Simulation summary

RbIn2TlSe4 (P-6m2) by rMS-RPBEl => conduction-band effective mass 0.33 m0
orthorhombic bismuth selenide (Pnma), +1.5% biaxial strain in the (001) plane, other dimensions held by PBEsol => conduction-band effective mass 0.27 m0 [experiment: unstrained Bi2Se3 (trigonal, R-3m): electron mass 0.15 m_e (density-of-states)]
monoclinic AgSeO2F (P2_1/m) by SOGGA11 => conduction-band effective mass 0.81 m0
rhombohedral ZnCd4S5 (R3m), +2.4% biaxial strain in the (0001) plane by PBEsol => conduction-band effective mass 0.12 m0
Tl2TeCl4I2 (I4/m) by HSE06 => conduction-band effective mass 0.84 m0
triclinic C4H4Cl2 (P-1), at 6 GPa by rSCAN => conduction-band effective mass 0.76 m0
p-chloranil (C6Cl4O2) by r2SCAN+D3(BJ) (remark: doubtful) => conduction-band effective mass 3.75 m0
trigonal Al3InAs2P2 (P3m1), -1% uniaxial strain along [11-20] by r2SCAN => conduction-band effective mass 0.38 m0
monoclinic NaSbS2 (sodium antimony disulfide) (C2/m), -1.5% biaxial strain in the (001) plane by PBEsol (remark: doubtful: the gap is so narrow that the bands may be inverted) => conduction-band effective mass 0.08 m0
monoclinic BiCaSe2Br (C2/m), +0.75% biaxial strain in the (001) plane by PBEsol => conduction-band effective mass 0.26 m0
tetragonal Na3TaO4 (sodium orthotantalate) (I-42m) by HSE06 => conduction-band effective mass 0.60 m0
rhombohedral Be2BaNa2F8 (R-3m) by r2SCAN => conduction-band effective mass 0.56 m0
monoclinic C9H10P2 (P2_1) by GLLB-SC (remark: doubtful) => conduction-band effective mass 4.92 m0
trigonal AlGa5B2N8 (P3m1), at 6 GPa by PBEsol => conduction-band effective mass 0.33 m0
carbon dioxide phase III, -2.4% uniaxial strain along [100] by PBEsol+D3 (remark: doubtful: the differences between the cells may be largely numerical noise or rounding) => conduction-band effective mass 1.61 m0
orthorhombic CrFCl2 (Immm), +2% biaxial strain in the (001) plane by vdW-DF-C09 => conduction-band effective mass 0.92 m0
rhombohedral AlGa2B2N5 (R3m), at 3 GPa by LAK => conduction-band effective mass 0.44 m0
Hf2S3Se, two-dimensional crystal by HSE06 => conduction-band effective mass 0.39 m0
SnGa4S7 (Pc), +2% biaxial strain in the (001) plane, other dimensions held by PBEsol => conduction-band effective mass 0.34 m0
C2H10N2O5 (P21212), at 2 GPa by TASK => conduction-band effective mass 2.15 m0
tetragonal Al4GaAs4Sb (I-4m2) by vdW-DF3-opt1 => conduction-band effective mass 0.10 m0
trigonal Sn2GeSeTe2 (P3m1) by r2SCAN => conduction-band effective mass 0.30 m0
rhombohedral Zn3Be2S3Te2 (R3m), +3.6% shear strain between [0001] and [1-100] by r2SCAN => conduction-band effective mass 0.24 m0
orthorhombic B6AlPSb6 (Imm2) by PBEsol => conduction-band effective mass 0.32 m0